Calculated properties

vdW-DF3-opt2 predicts that BaCa2Au2 in Cmc2_1 has a N(E) within ~0.4 eV of E_F of 0.712 states/eV per atom. DFT (LDA) gives Zr2FeAl3 in P6_3/mmc (remark: not the ground state) a N(E) within ~0.4 eV of E_F of 0.969 states/eV per atom and a largest local magnetic moment (spin contribution) of 0.001 μ_B. BLYP predicts that Au substituting for Ru in hcp Ru in P63/mmc (1 in 36) has a N(E) within ~0.4 eV of E_F of 0.827 states/eV per atom. PBEsol+D3 predicts that a neutral copper-site vacancy (site 2 of 2) in AuCu6In in P-6m2 (24-atom cell) has a N(E) within ~0.4 eV of E_F of 0.290 states/eV per atom. r2SCAN+rVV10 predicts that gold incorporated on the cobalt sublattice in CoNi3Al4 in P4/mmm (1 in 8) has a N(E) within ~0.4 eV of E_F of 0.380 states/eV per atom, a spin polarization ratio near the Fermi energy of -3.53 %, a total spin magnetic moment of the cell of 8.942 μ_B and a largest local magnetic moment (spin contribution) of 1.235 μ_B. DFT-r2SCAN predicts that palladium incorporated on the cobalt sublattice (site 1 of 2) in Fe13Co2Ni in P4/mmm (1 in 4) has a N(E) within ~0.4 eV of E_F of 0.504 states/eV per atom, a spin polarization ratio near the Fermi energy of -47.29 %, a total spin magnetic moment of the cell of 78.92 μ_B and a largest local magnetic moment (spin contribution) of 2.961 μ_B. DFT-r2SCAN predicts that a neutral Zn vacancy (next to 6 Hf, 3 In and 2 Zn) in Hf2Zn3In in Fmmm (36-atom cell) has a N(E) within ~0.4 eV of E_F of 0.484 states/eV per atom. DFT-r2SCAN gives zinc incorporated on the gallium sublattice in Ca2Mg3Ga in R-3m (1 in 4) a N(E) within ~0.4 eV of E_F of 0.560 states/eV per atom. DFT-r2SCAN predicts that Ga substituting for Al (site 2 of 3) in Pt2NiAl3 in R3m (8.33% Ga) has a N(E) within ~0.4 eV of E_F of 0.474 states/eV per atom. N12 gives HfCoIn5 in P4/mmm a N(E) within ~0.4 eV of E_F of 0.497 states/eV per atom. DFT-PBEsol predicts that a neutral Sb vacancy in Sr4Sb3 in I-43d (28-atom cell) has a N(E) within ~0.4 eV of E_F of 0.445 states/eV per atom. DFT-HSE06 predicts that cobalt incorporated on the tungsten sublattice in hP12-tungsten diboride in P6_3/mmc (1 in 16) has a N(E) within ~0.4 eV of E_F of 0.220 states/eV per atom. DFT-HSE06 predicts that neutral tantalum on the platinum site (next to 9 Pt and 3 Ta) in TaPt7 in C2/m (32-atom cell) has a N(E) within ~0.4 eV of E_F of 0.478 states/eV per atom. DFT (LDA) predicts that Au substituting for Zn in CaPtZnAl2 in I4mm (1 in 9) has a N(E) within ~0.4 eV of E_F of 0.488 states/eV per atom. DFT-HSE06 gives ZrTiAg in P4/nmm a N(E) within ~0.4 eV of E_F of 0.553 states/eV per atom, an arithmetic mean of the Voigt and Reuss shear moduli of 47.81 GPa, a Young's modulus (Voigt–Reuss–Hill average) of 125.8 GPa, a c11 of 148.8 GPa, a c12 of 109.6 GPa and a c13 of 79.96 GPa. HISS gives an isolated sheet of SnAsTe3 a N(E) within ~0.4 eV of E_F of 0.341 states/eV per atom. r2SCAN+SOC predicts that neutral interstitial palladium in La2IrPd3Ga4 in P-4m2 (30-atom cell) has a N(E) within ~0.4 eV of E_F of 0.542 states/eV per atom. DFT-HSE06 predicts that Ba2SrAu3O6 in C2/m (remark: doubtful: the cells may differ in a second way, such as a distortion that only some of them made, so their differences needn't come from the stated change) has a N(E) within ~0.4 eV of E_F of 0.733 states/eV per atom and an E_mix (ref. BaAuO2 and SrAuO2, both R-3m) of -13.87 meV per atom. vdW-DF2 predicts that Sr4Ga3Ge in Pmm2 has a N(E) within ~0.4 eV of E_F of 0.750 states/eV per atom. DFT-PBEsol gives Ta5W4Ru in P4/mmm a N(E) within ~0.4 eV of E_F of 0.567 states/eV per atom. r2SCAN+SOC predicts that Hf substituting for Ti (site 2 of 4) in Ti4ZnGa11 in P4mm (25% Hf) has a N(E) within ~0.4 eV of E_F of 0.271 states/eV per atom. DFT-HSE06 predicts that vanadium incorporated on the titanium sublattice in TiCoAs in Pnma (1 in 8) has a N(E) within ~0.4 eV of E_F of 0.326 states/eV per atom, a spin polarization ratio near the Fermi energy of -14.62 %, a total spin magnetic moment of the cell of 3.603 μ_B and a largest local magnetic moment (spin contribution) of 1.343 μ_B. DFT-HSE06 predicts that boron incorporated on the nitrogen sublattice (next to 6 Hf) in Hf4ZrTiN6 in P-1 (1 in 12) has a N(E) within ~0.4 eV of E_F of 0.277 states/eV per atom. GAM predicts that U3ReO12 in Im-3m (remark: doubtful) has a N(E) within ~0.4 eV of E_F of 0.452 states/eV per atom and a spin polarization ratio near the Fermi energy of 72.11 %.